Calculated properties

Crystal & Space group & Method & Remark & Energy of mixing ΔE$_{mix}$ (reference states: CdZrO$_{3}$ and CdHfO$_{3}$, both in space group R3c) [meV atom⁻¹] \\
\hline
Cd$_{2}$HfZrO$_{6}$ & R3 & GGA-PBE & doubtful: it includes the strain energy of another functional's geometry & 0.182 \\